Formula & System & Method & Remark & Result \\
\hline
pristine W(100) & one impact of a neutral 25 eV He atom, incidence along the surface normal, lateral distance 1.45 Å to one W at the top and 1.70 Å to another W at the top, slab temperature 0 K, at peak projectile force & r²SCAN molecular dynamics & one trajectory, not a mean & force on the incident particle 63.1 eV/Å; distance r from the incident particle to the nearest W atom 1.09 angstrom; signed depth of the projectile from the uppermost host atom (positive downward) 0.76 angstrom; kinetic energy E_kin of the bombarding particle 5.48 eV \\
adsorbate-free TiN(100) & one impact of a neutral 25 eV H atom, perpendicular impact, aimed 1.08 Å laterally from a surface N at the very top and 1.12 Å from a Ti atom 0.2 Å beneath the top, 0 K slab, at the instant of greatest force on the projectile & r²SCAN molecular dynamics & one trajectory, not a mean; leaves out the loss to the electrons, which may be larger & force on the incident particle 130.3 eV/Å; distance r from the incident particle to the nearest N atom 0.54 angstrom \\